Computed values

crystal	space group	theory	volume [Å³ per atom]
W2Al	P-3m1	LDA	15